{"compound": "reaction IrCp(CO)2(g) + 11/4 O3(g) → Ir(s) + 3/4 CpH(g) + 5/4 CO2(g) + 2 CO(g) + 11/4 O2(g) + 1/4 H2O(g)", "method": "r2SCAN+rVV10//rev-vdW-DF2", "remark": "this method missed its lab check, putting depositions too far uphill", "reaction energy from total electronic energies [eV]": -9.30, "Gibbs free energy of reaction at 200 °C and 1 bar partial pressure of each gas [eV]": -11.59, "Gibbs free energy of reaction at 300 °C and 1 bar partial pressure of each gas [eV]": -12.05, "Gibbs free energy of reaction at 400 °C and 1 bar partial pressure of each gas [eV]": -12.51}
{"compound": "α-Al2O3", "space_group": "R-3c", "system": "vanadium (V, which isn't a vacancy) on Al's site, net spin 0 μB at charge +2 and 1 μB at charge +1", "method": "HISS + one-dimensional multiphonon theory with HSE06 coupling", "remark": "such values missed their lab check badly, and real capture can be far faster", "hole trapping cross-section at room temperature, direct multiphonon mechanism, trap charge +1 before capture [cm²]": 3.6e-19}
{"compound": "O vacancy near the interface of SiO₂ on Si₀.₂₅Ge₀.₇₅(001) at its own lattice constant", "system": "2-coordinate site (bonded to Si) in a-SiO₂, 2.9 Å away from interface 2, electron chemical potential at the Si₀.₂₅Ge₀.₇₅ VBM, O₂ molecules as reservoir", "method": "HISS", "remark": "one site in one model; not checked against measurements", "ΔH_f (q = +2) [eV]": 8.71, "ΔH_f (q = +1) [eV]": 8.50, "ΔH_f (q = 0) [eV]": 5.42}
{"compound": "splitting of the Si–Si bond of the Si model cluster SiH₃-SiH₃ on reaction with the OH⁻ anion under aqueous conditions", "system": "1 M etchant, 2 more waters treated explicitly, associative channel", "method": "ωB97M-V/SMD//B3LYP-D4", "remark": "this method missed its lab check", "largest free energy barrier at 25 °C measured from the reactants or any preceding minimum [kJ mol⁻¹]": 37.6, "log10 of the pseudo-first-order Eyring rate constant per bond in s⁻¹ at 25 °C and 1 mol/L etchant": 6.2, "log_10 of the per-bond second-order Eyring rate constant (M⁻¹ s⁻¹) at 25 °C in the dilute limit": 6.2}
{"compound": "Si(111) surface with each outermost Si atom capped by one H atom", "system": "Ta atom (bonded to 5 F and H) of intact adsorbed TaF5, θ = 0.87 nm⁻²", "method": "r2SCAN on r2SCAN+rVV10 geometries", "remark": "less sure, as electrons probably drifted into a level that the hole pulls down", "Bader charge on core-ionised Ta, counting the hole's positive charge [e]": 3.02, "gain in QTAIM electron population of the adsorbate due to the core hole (exaggerates the charge transfer)": 0.22}
{"compound": "amorphous In-Ga oxide (In:Ga = 1:5)", "system": "O atom (bonded to 1 In and 2 Ga; 3.02 Å from the defect) at an O vacancy holding two H (charge +2; as one H on metal and a hydroxyl; the missing O was bonded to 3 Ga; nearest metals Ga at 1.8 Å, Ga at 2.1 Å, Ga at 2.1 Å, Ga at 3.1 Å and Ga at 3.6 Å)", "method": "r2SCAN", "remark": "such values missed their lab check; a learned potential made the glass", "oxygen-17 quadrupolar coupling C_Q [MHz]": 5.36, "electric-field-gradient (EFG) asymmetry η": 0.40}
{"compound": "amorphous In-Ga-Zn oxide (In:Ga:Zn = 5:1:6)", "system": "O atom (bonded to 1 In, 1 Ga and 2 Zn; 2.79 Å from the defect) at an O vacancy with one H 2.6 Å away (charge -1; as H on metal; the missing O was bonded to 2 In and 2 Zn; the metals nearest to the vacant site are In at 1.6 Å, In at 1.9 Å, Zn at 2.6 Å, Zn at 2.7 Å and Zn at 2.9 Å)", "method": "LAK on r2SCAN geometries", "remark": "such values missed their lab check; a learned potential made the glass; it may ionize in a larger cell; metals trap two of the electrons, and in HSE06 such forms are almost never as stable as charge +1", "oxygen-17 quadrupolar coupling C_Q [MHz]": -1.78}
{"compound": "N₂O on Cl-terminated Si₀.₅Ge₀.₅(100)-(2×1), with one Cl per dimer atom", "system": "coverage 0.82 per nm², reacted: split into N2 (unbound) and O (on Si), 1 N-O bond opened", "method": "rev-vdW-DF2//r2SCAN+rVV10", "remark": "not checked against measurements; one random arrangement of the alloy; other products may be lower", "energy change on reactive adsorption of the gas-phase molecule (negative if exothermic) [eV]": -3.88}
{"compound": "supported Ag_2 cluster on W(110) with a half-monolayer (2×1) adlayer of O in 3-fold hollows", "system": "most stable configuration found, no reaction with the surface", "method": "PBEsol", "remark": "the same calculation in r2SCAN+rVV10 missed its lab check", "energy gain per atom on clustering of isolated adatoms (positive if clustering is favorable) [eV]": 0.12, "adatom detachment energy (one atom, final state an isolated adatom) [eV]": 0.24, "energy per atom relative to the bulk metal [eV]": 0.51, "binding energy per atom relative to free atoms (positive = bound) [eV]": 2.58}
{"compound": "Si-N bond breaking by H2O in the water-solvated SiF₃-NHBH₂ cluster model of SiBN", "system": "model with 3 extra explicit waters, reacting associatively in pure water", "method": "ωB97M-V/SMD//B3LYP-D4", "remark": "this method missed its lab check", "reactant-complex free energy at 25 °C, referenced to the free reactants [kJ mol⁻¹]": 22.5, "free energy of intermediate 1 (adduct) at 25 °C with respect to the separated reactants [kJ mol⁻¹]": 4.8, "ΔG(separated reactants → TS2) at 25 °C with 3 H transfers in TS2 [kJ mol⁻¹]": 52.0, "Gibbs energy ΔG of the 2nd intermediate (addition complex) relative to the infinitely separated reactants at 25 °C [kJ mol⁻¹]": 14.8, "G(product complex) − G(separated reactants) at 25 °C [kJ mol⁻¹]": -29.0}
{"compound": "O vacancy with added H near the GeO₂/Ge(001) interface", "system": "0.4 Å from interface 1 on the amorphous GeO₂ side", "method": "HSE06", "remark": "one site in one model; shallow levels aren't counted; the passivant doesn't stay bonded at the defect", "q(E_F = E_VBM), Ge [e]": 1, "defect charge state with the Fermi level at the Ge conduction band edge [e]": -1}
{"compound": "Na/Al co-substituted wurtzite ZnO with cation-site fractions of 25% Na and 25% Al", "system": "single-domain, fully relaxed Zn₂₄Na₁₂Al₁₂O₄₈ supercell, one special quasi-random structure", "method": "PBEsol", "remark": "not checked against measurements", "e33 piezoelectric coefficient [C/m2]": 1.25, "e31 piezoelectric coefficient [C/m2]": -0.43, "e15 piezoelectric coefficient [C/m2]": -0.37, "e31,eff of a substrate-clamped thin film [C/m2]": -1.07}